Computed values

pair of neutral Lu and Pt atoms in vacuum, lowest-lying state found, measured from the free-atom dissociation limit | scalar-relativistic ωB97M-V (remark: not checked against measurements) | interaction energy ΔE_int at 1 Å: 277.0 eV
pair of neutral S and Ni atoms in vacuum, lowest-lying state found, measured from the free-atom dissociation limit | scalar-relativistic PBE0 (remark: not checked against measurements) | interaction energy ΔE_int at 1.8 Å: -3.140 eV